Computed values

At the PBEsol on HSE06 geometries level, an oxygen-site vacancy adjacent to hydrogen at an interstitial site in monoclinic hafnium dioxide (space group P2₁/c) (charge -2, spin 1/2, on the O site with 4 Hf at a mean 2.20 Å, about C1 symmetry, nucleus: Hf with 6 O at 2.06 to 2.26 Å, 3.38 Å from the atom with the most spin) (remark: hardly checked against measurements for such a metal; the orbital term is left out, and may be large; the isotropic part lacks core polarization) shows a ¹⁷⁷Hf isotropic hyperfine parameter a_iso of 61.9 MHz and a ¹⁷⁷Hf anisotropic hyperfine parameter b (A∥ = a + 2b) of 5.27 MHz.